Computed values

hydroxylated wurtzite ZnO(10-10), with 3.0 terminal OH, 3.0 bridging OH and 3.0 H2O per nm², Cl atom (in BCl2; bonded to B; accepting an H bond from O; one of 2 alike) of the adsorbed product of the step O-H* + BCl3 → O-BCl2* + HCl, coverage 0.75 per nm² by r2SCAN ΔSCF on r2SCAN+rVV10 geometries (remark: not checked against measurements; the product may have lower forms) -> core-level Cl 2p3/2 binding-energy shift (relative to Cl bonded to B in gaseous BCl3) -3.18 eV, initial-state part of the Cl 2p3/2 shift (relative to Cl bonded to B in gaseous BCl3) -1.73 eV, final-state (screening) part of the Cl 2p3/2 shift (relative to Cl bonded to B in gaseous BCl3) -1.45 eV
amorphous oxide of In and Ga in the atomic ratio 1:2, O atom (bonded to 2 In and 1 Ga; 2.63 Å from the defect) at interstitial H (charge -1; as H on metal; nearest metals Ga at 1.8 Å, In at 2.0 Å, In at 2.1 Å, Ga at 3.0 Å and Ga at 3.6 Å) by r2SCAN (remark: such values missed their lab check; a learned potential made the glass; usually not the lowest form at this charge) -> quadrupole coupling C_Q of ¹⁷O 5.96 MHz, field-gradient asymmetry η 0.27
bixbyite In2O3 (Ia-3), N on O's site next to Ti on In's site, charge +1, spin 1/2, on the In site with 6 O at a mean 2.19 Å, about C1 symmetry, nucleus: In with 6 O at 2.11 to 2.27 Å, 4.18 Å from the atom with the most spin by HSE06 (remark: this charge is never the stable one) -> quadrupole coupling eQVzz/h of ¹¹⁵In 139 MHz, field-gradient asymmetry η 0.87, net spin on the atom (in its Voronoi cell) 0.000 electrons, net s spin on the atom (in its PAW sphere) -0.001 electrons, net d spin on the atom (in its PAW sphere) 0.001 electrons
HfF4 (100) surface, ligand transfer F* + In(CH3)3 → CH3* + InF(CH3)2, which hands CH3 to a top Hf atom (originally bonded to 6 F), 1.52 nm² cell by ωB97M-V//r2SCAN+rVV10 (remark: r2SCAN+rVV10 missed its lab check on barriers) -> activation barrier (from the adsorbed state) 0.04 eV, transition-state energy (relative to the separated reactants) -1.06 eV, reverse barrier (from the adsorbed products) 0.11 eV
θ-Al2O3, Hf_Al-v_O complex, in its lowest form at each charge by HSE06 (remark: not checked against measurements) -> transition level above valence band (0/-1) 5.65 eV, pressure coefficient of the transition level's height above the valence band (0/-1) 10 meV/GPa, pressure coefficient of the transition level's depth below the conduction band (0/-1) 35 meV/GPa
Si(OEt)4 adsorbed on a free monolayer of WSe2, coverage 0.66 per nm², intact by ωB97M-V//r2SCAN+rVV10 (remark: not checked against measurements) -> adsorption energy (negative if bound) -0.87 eV
AlN in the flat-layer P6_3/mmc-type hexagonal structure (planarity imposed), with Zn on 8.33% and Hf on 8.33% of cation sites, clamped to the wurtzite phase's (0001) plane at -1% biaxial strain, one quasi-random Al40Zn4Hf4N48 cell by HSE06 on r2SCAN+rVV10 geometries (remark: not checked against measurements) -> highest filled level relative to the wurtzite film's (aligned at the anions) 1.05 eV, lowest empty level relative to the wurtzite film's (aligned at the anions) 0.57 eV
HfZrO4 (Pc), La_Hf-Si_Hf complex, polar orthorhombic phase, Hf and Zr in alternate (001) planes, charge 0, spin 1/2, about C1 symmetry, nucleus: Si with 4 O at 1.66 to 1.69 Å, part of the defect, 3.0 Å from the atom with the most spin by HSE06 (remark: a lower, rearranged state exists) -> net spin on the atom (in its Voronoi cell) -0.003 electrons, net s spin on the atom (in its PAW sphere) -0.001 electrons, net p spin on the atom (in its PAW sphere) -0.003 electrons, net d spin on the atom (in its PAW sphere) 0.001 electrons
zinc-blende SiGe, Re_Si, an ordered alloy, charge +1, spin 1, about Td symmetry, nucleus: Si with 4 Ge at 2.40 to 2.41 Å, 3.96 Å from the atom with the most spin, mean of 12 alike by DD-PBE0 on HSE06 geometries (remark: the isotropic part lacks core polarization) -> isotropic ²⁹Si hyperfine coupling a -13.6 MHz, axial ²⁹Si hyperfine coupling b (A∥ = a + 2b) -1.63 MHz
glassy Ga2O3, hydroxyl's O at interstitial H (charge +1) by r2SCAN (remark: such values missed their lab check; a learned potential made the glass; some sites include a lasting rearrangement of the glass) -> size of the quadrupole coupling C_Q of ¹⁷O (mean over 31 sites) 6.22 MHz, size of the quadrupole coupling C_Q of ¹⁷O (lowest of 31 sites) 3.11 MHz, size of the quadrupole coupling C_Q of ¹⁷O (highest of 31 sites) 8.16 MHz, scatter (1σ) of the size of the quadrupole coupling C_Q of ¹⁷O (over 31 sites) 1.07 MHz, size of the quadrupole coupling C_Q of ¹⁷O (mean over the 26 sites where it's bonded to 2 Ga) 6.52 MHz, size of the quadrupole coupling C_Q of ¹⁷O (mean over the 5 sites where it's bonded to 3 Ga) 4.69 MHz
Co(CH3N(CH3)CH2CHN(CH3)CH3)Cl2(ad) → CoCl2(ad) + CH3N(CH3)CH2CHN(CH3)CH3(ad) on CoSi2(111) (Si-terminated) by harmonic transition-state theory on rev-vdW-DF2 (remark: this method missed its lab check on barriers; a bond is so stretched that an adsorbate may be little more than its pieces) -> log10 of the forward rate constant in s⁻¹ (200 °C) 12.6, log10 of the forward rate constant in s⁻¹ (300 °C) 12.9, log10 of the forward rate constant in s⁻¹ (400 °C) 13.1
Hf0.5Zr0.5O2 + 12.5 at.% La (cation basis), orthorhombic Pbca, antipolar, with 3.12% of O sites empty to balance the dopant charge, clamped to the polar phase's (001) plane at +2% biaxial strain, in its own lowest orientation, one quasi-random Hf14Zr14La4O62 cell by r2SCAN+rVV10 -> volume per cation site 35.24 Å³, mean in-plane stress (positive if tensile) 5.3 GPa
Ni (Fm-3m), free-standing 0.73 nm diameter [100] nanowire, 14 atoms per repeat, 300 K, current along the wire by RPBE on rescaled PBEsol geometries (remark: not checked against measurements; a lower magnetic state may have been missed) -> ballistic conductance 7.03 G₀, ballistic conductance per cross-sectional area 1.23 ×10¹⁵ S/m², ratio to the bulk's ballistic conductance per area 0.699, ratio to the bulk's conductivity (at the same constant relaxation time) 0.735, share of the ballistic conductance in the majority spin channel 40 %
C54-type TiSi2(001), clean and reconstructed, after Br adsorption at 15.3 nm⁻², 1.57 nm² cell by r2SCAN+rVV10 (remark: a lower structure may exist; a rebuilt layer, which a real surface needn't reach; r2SCAN+rVV10's magnetism here may be an artefact) -> mean Bader charge before the modification (lifted surface Si bonded to 2 Br of the added atoms) -0.78 e, mean Bader charge after the modification (lifted surface Si bonded to 2 Br of the added atoms) 1.25 e, mean length of the intact back bonds to Si before the modification (lifted surface Si bonded to 2 Br of the added atoms) 2.368 Å, mean length of the intact back bonds to Si after the modification (lifted surface Si bonded to 2 Br of the added atoms) 2.383 Å
InN(0001) with co-adsorbed H on surrounding sites, reaction GeH4(g) + NH2* → NH(GeH3)* + H2(g) (exchange with a surface group; the two bonds swap partners) at a surface In atom, H on three top atoms in four, a neighbouring In bears H, 1.30 nm² cell by RPBE//r2SCAN+rVV10 (remark: not checked against measurements; the surface rearranged as it relaxed) -> adsorption energy before reaction (negative if bound) 0.03 eV, reaction energy (from the separated reactants to the separated products) 0.58 eV, reaction energy (from the separated reactants to the adsorbed products, before desorption) 0.58 eV, desorption energy of the gaseous product 0.01 eV
amorphous oxide of Ga and Zn in the atomic ratio 5:1, random atom, defect-free by HSE06 ΔSCF on r2SCAN geometries (remark: not checked against measurements; a learned potential made the glass) -> core-level O 1s binding-energy shift (relative to its element's mean in the defect-free film, mean over 64 sites) -0.04 eV, core-level O 1s binding-energy shift (relative to its element's mean in the defect-free film, lowest of 64 sites) -1.15 eV, core-level O 1s binding-energy shift (relative to its element's mean in the defect-free film, highest of 64 sites) 0.88 eV, scatter (1σ) of the core-level O 1s binding-energy shift (over 64 sites) 0.43 eV, core-level O 1s binding-energy shift (relative to its element's mean in the defect-free film, mean over the 27 sites where it's bonded to 2 Ga and 1 Zn) -0.18 eV, core-level O 1s binding-energy shift (relative to its element's mean in the defect-free film, mean over the 26 sites where it's bonded to 3 Ga) 0.13 eV
A-type La2O3, H_i-O_i complex, charge -1, at a 6-fold site of O, C2h symmetry, local vibrational mode: the 3rd highest of 5 by RPBE at r2SCAN's lattice (remark: the structure may be metastable in r2SCAN) -> harmonic wavenumber (70-site cell, one k-point) 1081 cm-1
gas-phase silylation Co(Me-amd)2 + SiH4 → Co(Me-amd)(SiH3) + HMe-amd, HMe-amd: N,N'-dimethylacetamidine, Me-amd: N,N'-dimethylacetamidinate by r2SCAN-D4//ωB97X-D3(BJ) (remark: not checked against measurements; the saddle lies below the separated products) -> activation enthalpy at 298 K (from separated reactants, quartet path) 54.4 kJ/mol
low-density non-crystalline InGaZnO4 (mass density 5.24 g/cm³), O atom (bonded to 2 In and 1 Zn; 2.34 Å from the defect) at an O vacancy with one H 4.2 Å away (charge -1; as H on metal; the missing O was bonded to 2 In and 1 Zn; the metals nearest to the vacant site are In at 1.6 Å, In at 1.8 Å, Zn at 2.2 Å, Zn at 2.6 Å and In at 3.4 Å) by LAK on r2SCAN geometries (remark: such values missed their lab check; a learned potential made the glass; metals trap two of the electrons, and in HSE06 such forms are almost never as stable as charge +1) -> quadrupole coupling C_Q of ¹⁷O 5.62 MHz
SiH3(NiPr2)/Cu2O(111), clean surface, coverage 0.81 per nm², reacted: split into SiC6H16N (on Cu and O) and H (on Cu), 1 Si-H bond opened by RPBE-D3//r2SCAN+rVV10 (remark: not checked against measurements; other products may be lower) -> reactive adsorption energy from the gas (negative if exothermic) -2.55 eV
amorphous oxide of Ga and Zn in the atomic ratio 1:5, O atom (neighbours Ga at 1.88 Å (which has 4 O), Zn at 1.94 Å (4 O), Zn at 2.05 Å (4 O), Zn at 2.27 Å (4 O); 2.79 Å from the defect) at an O vacancy (charge +2; the missing O was bonded to 4 Zn; nearest metals Zn at 2.1 Å, Zn at 2.6 Å, Zn at 2.7 Å, Zn at 2.8 Å and Zn at 3.4 Å) by HSE06 ΔSCF on r2SCAN geometries (remark: not checked against measurements; a learned potential made the glass; without the cell's charged background, about 0.2 eV higher per unit of positive charge) -> core-level O 1s binding-energy shift (relative to its element's mean in the defect-free film) 0.22 eV
amorphous oxide of Ga and Zn in the atomic ratio 1:1, Ga atom (bonded to 4 O; 2.93 Å from the defect) at an O vacancy (charge +2; the missing O was bonded to 1 Ga and 2 Zn; nearest metals Ga at 2.3 Å, Zn at 2.4 Å, Zn at 2.9 Å, Ga at 2.9 Å and Ga at 3.1 Å) by r2SCAN (remark: such values missed their lab check; a learned potential made the glass) -> quadrupole coupling C_Q of ⁷¹Ga 6.0 MHz, field-gradient asymmetry η 0.83
TaN (P-62m), Mg migration by the vacancy mechanism, on Ta's site, paired with a vacancy of Ta by RPBE on r2SCAN geometries (remark: not checked against measurements; activation energies built on it missed their lab check) -> migration barrier (within the (001) plane) 3.74 eV, upper bound on the migration barrier (in all three dimensions) 3.93 eV, top of the highest hop in which the guest moves (above the lowest guest-vacancy pair) 1.42 eV
reaction Co(tmeda)Cl2* → CoCl2* + tmeda* on Co/Si-terminated CoSi(100) precovered with 6.4 Cl per nm², 1.56 nm² cell, tmeda: tetramethylethylenediamine by RPBE//rev-vdW-DF2 (remark: the barrier may be far too high, as the path may not begin at the reactant's lowest pose; any barrier to entering the layer is left out; only an estimate, as no saddle converged) -> energy of the transition state relative to the gas-phase reactant 2.07 eV
polar orthorhombic (Pca21) Hf0.5Zr0.5O2 with Al on 9.38% of the cation sites and V on 9.38% of the cation sites, stress-free, one quasi-random Hf13Zr13Al3V3O64 cell by HSE06 on r2SCAN+rVV10 geometries (remark: not checked against measurements) -> computed band gap (counting any defect levels) 3.20 eV
BCl3_ads on rhodium (100) by r2SCAN+rVV10//rev-vdW-DF2 (remark: the same calculation in rev-vdW-DF2 missed its lab check on binding energies) -> harmonic free energy of adsorption at 10 Pa (200 °C) -0.79 eV, harmonic free energy of adsorption at 10 Pa (300 °C) -0.54 eV, harmonic free energy of adsorption at 10 Pa (400 °C) -0.30 eV
the reaction Ir(hfac)(CO)2* → Ir(hfac)(CO)* + CO* on Ir(211) precovered with 7.7 O per nm², 1.82 nm² cell, hfac: hexafluoroacetylacetonate by harmonic transition-state theory on RPBE//rev-vdW-DF2 (remark: the barrier may be far too high, as the path may not begin at the reactant's lowest pose; may be too fast, as any rise to the separated fragments isn't counted) -> log10 of the reaction probability per collision from the gas (300 °C, if the layer doesn't block it) -24.5
bare (001)-oriented monoclinic HfO2 surface, ordered monolayer of the carboxylic acid C12H25NO2 (R-COOH → RCOO* + H*, R = 11-aminoundecyl, H* on a surface anion), 3.79 molecules per nm², 1 per cell by r2SCAN+rVV10 on rev-vdW-DF2 geometries (remark: not checked against measurements; the surface may rebuild to a lower form; includes a rearrangement of the surface) -> reaction energy per molecule (from the uncoated surface and the gas, negative if favourable) -3.66 eV
amorphous oxide of In and Zn in the atomic ratio 1:2, In atom (with a share of the trapped electrons; neighbours O at 2.13, 2.16, 2.16, 2.22 and 2.25 Å; nearest metal Zn at 2.88 Å; 2.53 Å from the defect) at interstitial H (charge -1; as a hydroxyl; nearest metals Zn at 2.4 Å, In at 2.5 Å, Zn at 2.6 Å, In at 2.7 Å and Zn at 2.7 Å) by LAK on r2SCAN geometries (remark: such values missed their lab check, which had only other elements; a learned potential made the glass; it may ionize in a larger cell; metals trap two of the electrons, and in HSE06 such forms are almost never as stable as charge +1; the sign means little, as η is near 1) -> quadrupole coupling C_Q of ¹¹⁵In -112 MHz, field-gradient asymmetry η 0.93
reaction Ru(acac)2(CO)2* + H* → Ru(acac)(CO)2* + Hacac* on Ru(0001), Hacac: acetylacetone (enol), acac: acetylacetonate by harmonic transition-state theory on r2SCAN+rVV10//rev-vdW-DF2 (remark: the same calculation in rev-vdW-DF2 missed its lab check on barriers; a lower path, on which other bonds change too, may exist; an H atom lies under the surface at this top, so a lower path may exist; only an estimate, as no saddle converged) -> log10 of the forward rate constant in s⁻¹ (200 °C, per site at unit coverages) 0.1, log10 of the forward rate constant in s⁻¹ (300 °C, per site at unit coverages) 2.6, log10 of the forward rate constant in s⁻¹ (400 °C, per site at unit coverages) 4.4
diamond-cubic Ge (Fd-3m), Al_Ge-N_Ge complex, at the measured lattice, charge -1, spin 1/2, about Cs symmetry, nucleus: N with 1 Al at 1.90 Å and 2 Ge at 1.94 to 1.95 Å, part of the defect, 2.87 Å from the atom with the most spin by DD-PBE0 on HSE06 geometries (remark: this charge is never the stable one; the sign means little, as η is near 1) -> quadrupole coupling eQVzz/h of ¹⁴N -2.43 MHz
amorphous oxide of In and Zn in the atomic ratio 1:1, Zn atom (bonded to 4 O; 3.65 Å from the defect) at interstitial H (charge -1; as H on metal; nearest metals In at 1.9 Å, Zn at 2.0 Å, In at 2.2 Å, In at 3.0 Å and In at 3.4 Å) by r2SCAN (remark: not checked against measurements; a learned potential made the glass; usually not the lowest form at this charge; includes a lasting rearrangement of the glass; without the cell's charged background, about 0.2 eV higher per unit of positive charge; with the core hole its sign may differ) -> initial-state Zn 1s binding-energy shift (relative to its element's mean in the defect-free film) 0.22 eV, initial-state Zn 1s binding-energy shift (relative to the same atom without the defect) -0.07 eV